Q: What does r2SCAN+rVV10 give for a substitutional silver impurity at the copper site in AuCu2Pd5 (I4/mmm) (site fraction 1/8)?
A: The energy of substitution is 0.1 eV.

Task: estimate the PET-OMat-S (machine-learned potential) result for P3Y2Zr (I4/mmm) (remark: without LO-TO splitting).
Answer: highest phonon wavenumber at q = 0 (without LO–TO splitting) 323 cm-1

Q: What does optB86b-vdW give for AuNiPdTi (I-4m2) (remark: doubtful: it includes the strain energy of another functional's geometry)?
A: The ΔEf is -0.5 eV atom⁻¹.

Task: estimate the hybrid DFT (HSE06) result for Ge2Si (Cmc21).
Answer: theoretical Eg 0.8 eV